DFT results

scandium magnesium antimonide (Sc6Mg5Sb) in Cmmm, orthorhombic was studied in r2SCAN meta-GGA, where its formation energy from the elements equals -0.21 eV per atom.
Within r2SCAN meta-GGA, silver bismuth tantalum oxide (AgBi2TaO6) in P2_1/c, monoclinic is found to have a formation energy from the elements of -1.76 eV per atom.
Co14IrPt in P4/mmm was studied in r2SCAN meta-GGA, where its formation energy from the elements equals -0.01 eV per atom.
Within r2SCAN+rVV10, Tl2PaU2S6 in C2/m is found to have a formation energy from the elements of -1.46 eV per atom.
Within r2SCAN meta-GGA, Ba3PaPu2O9 in C2/m is found to have a formation energy from the elements of -3.43 eV per atom.
C14H17NO5 in P21 was studied in r2SCAN+rVV10, where its formation energy from the elements equals -0.24 eV per atom.
Within r2SCAN meta-GGA, the Co-Ni compound Co3Ni in Cmmm, orthorhombic is found to have a formation energy from the elements of 0.01 eV per atom.
LiFe(SeO4)Cl in P2_1/m, monoclinic was studied in r2SCAN+U, where its formation energy from the elements equals -1.36 eV per atom.
Within r2SCAN meta-GGA, the Mn-Fe-Pt compound Mn2FePt5 in Cmmm, orthorhombic is found to have a formation energy from the elements of -0.52 eV per atom.
Within r2SCAN+rVV10, thallium indium bromide (Tl4InBr7) in C2/m, monoclinic is found to have a formation energy from the elements of -0.93 eV per atom.
YCoNiP2 in I-4m2 was studied in r2SCAN meta-GGA, where its formation energy from the elements equals -1.03 eV per atom.
Within r2SCAN+rVV10, C19H8AuCl10Tl in P-1, triclinic is found to have a formation energy from the elements of -0.05 eV per atom.
Li6ZnI8 in Fm-3m was studied in r2SCAN+rVV10, where its formation energy from the elements equals -1.20 eV per atom.
Within r2SCAN meta-GGA, yttrium palladium germanide (Y2Pd3Ge2) in C2/m, monoclinic is found to have a formation energy from the elements of -0.92 eV per atom.
Within r2SCAN meta-GGA, the V-Cr-Ru compound V4CrRu5 in P4/mmm, tetragonal is found to have a formation energy from the elements of -0.24 eV per atom.
Within r2SCAN+U, rubidium thallium neptunium fluoride (RbTl2NpF8) in I-4m2, tetragonal is found to have a formation energy from the elements of -2.96 eV per atom.
Within r2SCAN+rVV10, Ra2PBr in R-3m is found to have a formation energy from the elements of -1.71 eV per atom.
yttrium selenide (Y4Se7) in P-42m, tetragonal was studied in r2SCAN meta-GGA, where its formation energy from the elements equals -1.96 eV per atom.
Within r2SCAN+rVV10, Na2ZrTe2Se in C2/m, monoclinic is found to have a formation energy from the elements of -1.25 eV per atom.
Within r2SCAN meta-GGA, gallium(III) fluoride in Im-3, cubic is found to have a formation energy from the elements of -2.89 eV per atom. Experimentally, GaF3 (R-3c) has a formation enthalpy of -3.0134 eV/atom (298 K).
ordered Ba0.5Sr0.5Sb in P-62m, hexagonal was studied in r2SCAN+rVV10, where its formation energy from the elements equals -1.19 eV per atom.
Within r2SCAN meta-GGA, potassium thallium barium fluoride (KTlBaF6) in P-31c, trigonal is found to have a formation energy from the elements of -2.94 eV per atom.
Within r2SCAN meta-GGA, barium palladium silver germanide (BaPdAgGe2) in I-4m2, tetragonal is found to have a formation energy from the elements of -0.49 eV per atom.
Within r2SCAN meta-GGA, calcium zinc germanide (Ca2Zn5Ge3) in P-4m2, tetragonal is found to have a formation energy from the elements of -0.27 eV per atom.
C30H24N6 in P-1, triclinic was studied in r2SCAN+rVV10, where its formation energy from the elements equals 0.13 eV per atom.
Within r2SCAN meta-GGA, ordered ScIn0.25Al0.75 in Pmma, orthorhombic is found to have a formation energy from the elements of -0.47 eV per atom.
Within r2SCAN+rVV10, Li2Hf(BO3)2 in P-3, trigonal is found to have a formation energy from the elements of -2.85 eV per atom.
lanthanum magnesium phosphide (LaMg5P4) in P-3m1, trigonal was studied in r2SCAN meta-GGA, where its formation energy from the elements equals -0.97 eV per atom.
C8H20N6O4S2 in P-1, triclinic was studied in r2SCAN+rVV10, where its formation energy from the elements equals -0.39 eV per atom.
V2Ni6Ir in C2/m was studied in r2SCAN meta-GGA, where its formation energy from the elements equals -0.21 eV per atom.
Within r2SCAN meta-GGA, the Zr-Nb-Zn compound Zr3NbZn2 in Cmmm, orthorhombic is found to have a formation energy from the elements of -0.16 eV per atom.
CaLaC in C2/m was studied in r2SCAN meta-GGA, where its formation energy from the elements equals -0.18 eV per atom.